DFT results

crystal; space group; method; remark; transverse acoustic velocity vT in polycrystalline form [km/s]; θD from the mean sound velocity [K]
Al4SSe3Te2; Cm; PET-OMAD-S+D3(BJ) (machine-learned potential); -; 2.255; 252.1
Cd2GePt2Si; Pmc21; PET-OMAD-S (machine-learned potential); doubtful: it relaxed to a cell whose proportions differ from the given one's by over 8%; 1.594; 208.8
As8Hf3TiW4; Cm; PET-OMAD-S (machine-learned potential); -; 2.668; 341.3
HfInN4Zr4; Cm; PET-MAD-S 1.6 (machine-learned potential); -; 3.021; 408.5
IrNi5; P-62m; GGA-PBEsol; -; 2.771; 414.5
Ag5AuPt9; Cm; EAM (force field); -; 1.689; 228.2
AsBa2Bi2Mg4Sb; Cm; PET-OMat-S (machine-learned potential); -; 2.099; 216.9
GeNi9Pb2; P-3m1; GGA-PBEsol; -; 2.540; 365.4
O8PdPtTc2; P-1; SevenNet-0 (machine-learned potential); -; 2.692; 402.8
Al16HfIr2Ti3; I4mm; PET-OMat-S (machine-learned potential); -; 3.361; 437.7
AlNb2PtW4; Pm; PET-OMat-S (machine-learned potential); -; 2.610; 342.1
Hf3In5; Cmmm; GGA-PBEsol; -; 2.150; 257.7